DFT results

Task: estimate the r2SCAN+rVV10 result for Ag10Te (I4/mmm, no. 139).
Answer: G-modulus 25 GPa and elastic modulus (E) 69 GPa

Task: estimate the r2SCAN+rVV10 result for Mg2ZnO3 (P-3m1).
Answer: volumetric mass density 4.79 g/cc and cohesive energy of the solid 4.86 eV atom⁻¹

Q: What does r²SCAN give for YCuMg3S5 (P3m1)?
A: The cell volume per atom is 18.9 Å³ per atom.

Q: What does HSE06 give for CaBe2Al2N4 (P4/m, no. 83)?
A: The calculated E_gap is 4.08 eV.